Simulation summary

Task: estimate the r2SCAN result for RaOs2O6 (P63/mcm) (remark: the magnetic order is undecided).
Answer: net magnetization 0.00 Bohr magnetons per atom

Task: estimate the r²SCAN+D4 result for Bi4PtBr4 (C2/m).
Answer: crystal density 8.11 g/cm3, energy relative to competing phases 72 meV per atom and N(EF) 0.10 per eV per atom